r²SCAN+rVV10 run on pristine (100) surface of TiN, tricarbonyl(trimethylenemethane)ruthenium adsorbed on a full inhibitor layer of methanethiol (bound by MeSH → CH3S* + ½ H2; 6.2 per nm²), less one molecule per cell,, 1.78 nm² periodic slab model finished: minimum interatomic distance between O of the adsorbed molecule and Ti of the substrate surface = 2.53 Å, z(Ru, precursor) − z(top heavy atom, undisturbed layer) = 2.1 Å, net molecular charge in the adsorbed state (Bader partitioning) = -0.04 e